NbReSe4 (Pm, No. 6) by r2SCAN → hole effective mass (harmonic mean over directions) 1.019 m_e
LaCo2Zn2 (I4/mmm, No. 139), at the lattice parameters of LaPt2Zn2 by HSE06 → computed E_gap 0.00 eV
Bi6TeO12 (R-3, No. 148) by HLE16 → electron effective mass 1.56 m_e
NbMoF6 (R-3, No. 148), at the lattice parameters of VMoF6 by r2SCAN → net spin moment 0.12 Bohr magnetons per atom
CsSbN2 (Fd-3m), at 2 GPa by HSE06 → lattice parameter along the a axis 8.811 Å, ρ_calc 5.490 g/cm3, mean nearest-neighbor separation 2.344 Å, shortest center-to-vertex distance in the N coordination polyhedron 1.908 Å, longest N bond length in the first coordination shell 1.908 Å, dilatation ΔV/V -1.893 %
Sc2SbTe (Pmmn), on the lattice of Sc2SbSe by PBEsol → Debye temperature derived from elastic moduli 329.1 K
ordered Ga0.5Al0.5As (P-4m2, No. 115) by LDA → average volume per atom 22.3 Å³ per atom
In2AlN3 (Cm, No. 8) by HSE06@PBE → computed E_gap 1.58 eV
TaNbCo3Al3 (P4mm, No. 99), +2% equibiaxial strain in (001) by r2SCAN (remark: doubtful: the average over energy may be far from the value at the Fermi level itself, and can even change the other way) → DOS near EF (about ±0.2 eV) 0.810 states/eV per atom
Si3C2Sn (P3m1), at 8 GPa by PBEsol → DOS near EF (about ±0.4 eV) 0.169 states/eV per atom
TlCaSbCl6 (P312, No. 149) by HSE06 → ρ_calc 3.170 g/cm3, mean nearest-neighbor separation 2.738 Å, lattice parameter along the a axis 7.076 Å, c-axis lattice parameter 6.993 Å, average distance from the Tl site to its 6 nearest neighbors 3.280 Å
BaSrMnZn2As2O2 (I4mm, No. 107), +1% equibiaxial strain in (001) by HSE06 → net spin moment 0.55 Bohr magnetons per atom
carbon disulfide (Cmce, No. 64), at a pressure of 3 GPa by HSE06+D3(BJ) (remark: doubtful) → electron effective mass 0.93 m_e
FeMgSe (P-3m1, No. 164) by r²SCAN+D3(BJ) → ρ_calc 4.255 g/cm3, mean nearest-neighbor separation 2.419 Å, lattice parameter along the a axis 4.134 Å, c-axis lattice parameter 8.390 Å, average distance from the Mg site to its 10 nearest neighbors 2.907 Å
CuCNSe (P63mc) by PBEsol → bulk elastic modulus 48 GPa
LaPdPtGe2 (I-4m2, No. 119) by HSE12 → average volume per atom 19.3 Å³ per atom
copper(I) bromide (P63mc, No. 186), at a pressure of 3 GPa by AM05 → computed E_gap 0.61 eV [experiment: CuBr (cubic, F-43m) at ambient pressure: band gap = 2.94 eV (300 K, direct)]
BaAgAlF6 (P312, No. 149), at a pressure of 6 GPa by LDA → electron effective mass 0.58 m_e
Sc2Ni2Se7 (Fd-3m, No. 227) by revTPSS (remark: doubtful: it includes the strain energy of another functional's geometry) → formation energy -0.83 eV atom⁻¹
Rh5Ni (Cmmm, No. 65) by SevenNet-0 (machine-learned potential) → average volume per atom 13.8 Å³ per atom
CaMgMo2N6 (P1, No. 1), +2% equibiaxial strain in (010) by SCAN → hole effective mass (harmonic mean over directions) 1.023 m_e
LaNiRuSi2 (P4/nmm, No. 129) by PET-OMat-S (machine-learned potential) → average volume per atom 17.0 Å³ per atom
MoRu2Al6 (Fmmm) by PET-OMat-S (machine-learned potential) → formation energy -0.47 eV atom⁻¹
FeNiCo16 (C2/m, No. 12) by r2SCAN → average volume per atom 10.9 Å³ per atom